Compound & Space group & System & Theory & Remark & Result \\
\hline
polar Pca2₁ phase of Hf$_{0.5}$Zr$_{0.5}$O$_{2}$ with 6.25 cat.% La and compensating vacancies on 1.56% of O sites & - & (111) film biaxially strained by +2%, one Hf$_{15}$Zr$_{15}$La$_{2}$O$_{63}$ SQS, P reversal in 32 f.u., lowest path found, path unconstrained & HSE06 on r²SCAN+rVV10 geometries & - & calculated band gap (at the transition state) 5.22 eV \\
isolated Ru_ad on Rh(111) with a 1/4 ML C adlayer & - & - & transition-state theory on r²SCAN+rVV10 & not checked against measurements; the adatom is metastable, as it's lower once it enters or rearranges the surface; the slab's magnetism may be an artefact; the added element's arrangement is assumed; the prefactor is assumed, and may be tenfold off & hopping rate per path in the easiest direction at 25 °C 1.8e-16 s⁻¹; hopping rate per path in the easiest direction at 100 °C 1.2e-10 s⁻¹; hopping rate per path in the easiest direction at 250 °C 0.00060 s⁻¹; hopping rate per path in the easiest direction at 400 °C 3.2 s⁻¹ \\
polar Pca2₁ phase of Hf$_{0.5}$Zr$_{0.5}$O$_{2}$ with 3.12 cat.% Ba and compensating vacancies on 1.56% of O sites & - & film orientation (111), -1% biaxial strain, Zr$_{16}$Hf$_{15}$BaO$_{63}$ simulation cell, one quasi-random structure & LDA & not checked against measurements & lattice parameter a 5.194 Å; lattice parameter b 4.983 Å; c 5.018 Å \\
gas-phase oxidative addition Ir(MeCp) + H2O → IrH(MeCp)(OH) & - & - & ωB97M-V//ωB97X-D3(BJ) & this method missed its lab check on transition metals' reaction enthalpies; strong spin-orbit coupling is left out & heat of reaction ΔH at 298 K -269.2 kJ/mol; ΔG$_{r}$ at 1 bar and 100 °C -205.8 kJ/mol; ΔG$_{r}$ at 1 bar and 200 °C -188.7 kJ/mol; ΔG$_{r}$ at 1 bar and 300 °C -171.7 kJ/mol; ΔG$_{r}$ at 1 bar and 400 °C -154.8 kJ/mol \\
gaseous TiI2 & - & name: titanium diiodide & PBE0-D3(BJ)//ωB97X-D3(BJ) & not checked against measurements; probably a little low, as the bonds to iodine come out too short & vertical electron affinity (VEA) 1.53 eV \\
gas-phase dissociative ionization e⁻ + NiMe2 → NiMe⁺ + CH3 + 2 e⁻ & - & - & PBE0-D3(BJ)//ωB97X-D3(BJ) & not checked against measurements; a ground state's spin is unsure & thermodynamic threshold (T = 0 K) 9.79 eV \\
gallium(III) nitride & - & nearest-neighbor H$_\text{i}$–P$_\text{N}$ pair, charge 0, spin 1/2, about Cs symmetry, nucleus: P with 1 H at 1.69 Å and 4 Ga at 2.22 to 2.27 Å, part of the defect, 1.69 Å from the atom with the most spin & HSE06 & this charge is never the stable one; the isotropic part lacks core polarization & eigenvalue of A(³¹P) closest to zero 257 MHz; ³¹P principal hyperfine coupling constant (intermediate in magnitude) 264 MHz; strongest principal phosphorus-31 hyperfine coupling 348 MHz \\
vacancy on the O sublattice at the 180° ferroelectric domain wall on (010) in polar orthorhombic (Pca2₁) HfO$_{2}$ & - & tetragonal mode preserved across the wall, polar layers in registry, charge state +1, defect at (0.25, 0.75, 0.25) in the nonpolar parent cell, 3-fold coordinated O site, one defect per 53 Å² of wall & r²SCAN+rVV10 & not checked against measurements; a lower form on the path isn't counted; uncorrected for its images' field, which can attract the wall & defect–domain-wall binding energy (positive = attractive) 0.080 eV \\
rock salt-type Al$_{0.67}$Sc$_{0.33}$N:In (2.08% of cations) & - & fully relaxed Al$_{31}$Sc$_{16}$InN$_{48}$ supercell, one special quasi-random structure & r²SCAN+rVV10 & - & average AIM (Bader) charge of Al 2.52 e; average AIM (Bader) charge of Sc 1.90 e; average AIM (Bader) charge of In 1.68 e; average AIM (Bader) charge of N -2.30 e \\
gaseous SbOCl2⁺ & - & singlet, rearranged, cation of: dichlorooxoantimony & ωB97X-D3(BJ) & - & zero-point energy 0.144 eV \\
gas-phase dissociative electron attachment e⁻ + BCl2(NEt2) → BCl2⁻ + NEt2 & - & - & PBE0-D3(BJ)//ωB97X-D3(BJ) & not checked against measurements & thermodynamic threshold (T = 0 K) 4.00 eV \\
hexagonal lanthanum(III) oxide & - & point defect Au$_\text{i}$, atoms exchanged with reservoirs of the pure elements & rev-vdW-DF2 with HSE06 band edges & a lower state may be missing; not checked against measurements & defect formation enthalpy with the Fermi energy at midgap 4.37 eV; q minimizing the formation energy E$_{f}$(q) at E$_{F}$ = E$_{g}$/2 above the VBM 1 e \\
carborundum & F$\bar{4}$3m, #216 & V substituting for Si at the (110) antiphase boundary, after a lateral shift from the ideal structure, charge state +1 & HSE06 on r²SCAN geometries & not checked against measurements & ΔE$_{seg}$ (site adjacent to the fault plane, nearest position, negative = segregation favored) -0.200 eV; ΔE$_{seg}$ (most favorable site near the fault, negative = segregation favored) -0.355 eV \\
O–P bond cleavage in adsorbed PO, leaving O* and P*, on Al$_{3}$Ta(110) with Al termination & - & - & optB88-vdW//rev-vdW-DF2 & the same calculation in rev-vdW-DF2 missed its lab check; the saddle is mainly another motion than the bond's breaking & E$_{TS}$ − E$_{IS}$, with the adsorbed reactant as initial state 0.19 eV \\
the gas-phase dissociation Al(SiH3)Cl2⁻ → AlCl2⁻ + SiH3 & - & - & ωB97M-V//ωB97X-D3(BJ) & not checked against measurements & dissociation energy D_0 1.76 eV \\
adlayer of SiH$_{3}$ on the Si termination of NiSi$_{2}$(111) & - & surface cell area 1.15 nm² & rev-vdW-DF2 & - & work function for an areal density of 5.2 adsorbates per nm² 4.68 eV; mean net charge per adsorbate from Bader analysis, coverage 5.2 per nm² 0.08 e; work function for an areal density of 6.1 adsorbates per nm² 4.69 eV; mean net charge per adsorbate from Bader analysis, coverage 6.1 per nm² 0.07 e; work function for an areal density of 6.9 adsorbates per nm² 4.69 eV; mean net charge per adsorbate from Bader analysis, coverage 6.9 per nm² 0.07 e \\